DFT results

Task: estimate the rev-vdW-DF2 result for CH3CH2I adsorbed on Mo(110) precovered with 2.3 acac per nm² (1.75 nm² cell, acac: acetylacetonate) (remark: this method missed its lab check on clean surfaces; the layer has a lower arrangement that the search missed; the clean surface's cell may differ in width).
Answer: shift in adsorption energy vs. the clean surface (positive if weaker) 0.45 eV